First-principles data

Formula, Symmetry, System, Method, Result
BaSbO₃, "Pm3̄m, cubic", P = 2 GPa, vdW-DF2, density of states within about 0.2 eV of the Fermi level 0.155 states/eV per atom; shear modulus (Hill average) 68.06 GPa; Young's modulus (Hill average) 171.8 GPa; elastic constant C11 216.0 GPa; elastic constant C12 72.43 GPa; elastic constant C44 65.67 GPa
TiNbV₂N₄, "P4/mmm, tetragonal", +2% biaxial (110) strain at constant perpendicular cell length, MVS, density of states within about 0.2 eV of the Fermi level 0.731 states/eV per atom
B2 TiCo, -, -, DFT-LDA, density of states within about 0.2 eV of the Fermi level 1.468 states/eV per atom; mean Fermi velocity 2.986 10⁵ m/s; largest spin moment on one atom 0.000 μB
SrNiS₂O, "Cmcm, orthorhombic", -, GGA-PBEsol, density of states within about 0.2 eV of the Fermi level 0.573 states/eV per atom
IrNi₅, "P6̄2m, hexagonal", -, vdW-DF-cx, density of states within about 0.2 eV of the Fermi level 1.689 states/eV per atom; spin polarisation near the Fermi level -47.75 %; largest spin moment on one atom 0.655 μB
Zr₂Ir₂SnAl, "P6̄m2, hexagonal", -, r²SCAN, density of states within about 0.2 eV of the Fermi level 0.613 states/eV per atom
Ta2Pb, I4/mmm, -, PBEsol+SOC, density of states within about 0.2 eV of the Fermi level 0.438 states/eV per atom; mean Fermi velocity 4.565 10⁵ m/s
1T-PdSe2, P-3m1, +2.4% shear strain between [0001] and [1-100], OFR2, density of states within about 0.2 eV of the Fermi level 0.397 states/eV per atom; mean Fermi velocity 5.303 10⁵ m/s; energy relative to the unstrained cell 0.741 meV/atom; shear stress 0.514 GPa
MnCo₂Al₃, "P4/mmm, tetragonal", -, GGA-PBEsol, density of states within about 0.2 eV of the Fermi level 0.492 states/eV per atom; spin polarisation near the Fermi level -19.16 %; shear modulus (Hill average) 108.4 GPa; Young's modulus (Hill average) 269.6 GPa; elastic constant C11 301.6 GPa; elastic constant C12 115.4 GPa
YSc₂GaC, "P4/mmm, tetragonal", -, GGA-PBEsol, density of states within about 0.2 eV of the Fermi level 0.264 states/eV per atom; shear modulus (Hill average) 79.72 GPa; Young's modulus (Hill average) 188.4 GPa; elastic constant C11 219.0 GPa; elastic constant C12 51.44 GPa; elastic constant C13 30.29 GPa
In₅N₃As₂, "I4/mmm, tetragonal", -, MS-B86bl, density of states within about 0.2 eV of the Fermi level 0.397 states/eV per atom
BaSrTiRuO₆, "F4̄3m, cubic", under uniaxial strain of +1.5% in the [111] direction, GGA-PBEsol, "density of states within about 0.2 eV of the Fermi level 0.281 states/eV per atom; spin polarisation near the Fermi level -50.84 %; largest spin moment on one atom 1.135 μB; energy relative to the unstrained cell 2.080 meV/atom; uniaxial stress, positive in tension 3.664 GPa"
TaPd₇, "Fm3̄m, cubic", -, PBEsol+SOC, density of states within about 0.2 eV of the Fermi level 0.811 states/eV per atom
phi-AgIn₂, -, under uniaxial strain of -1.5% in the [001] direction, SCAN+rVV10, density of states within about 0.2 eV of the Fermi level 0.387 states/eV per atom
Mn4Pt2CuAg, C222, -, AM05, density of states within about 0.2 eV of the Fermi level 0.426 states/eV per atom; spin polarisation near the Fermi level 0.68 %; largest spin moment on one atom 3.404 μB
Sr₆Al₂O, "Fm3̄m, cubic", with the lattice vectors of Sr₆In₂O, r²SCAN, density of states within about 0.2 eV of the Fermi level 1.154 states/eV per atom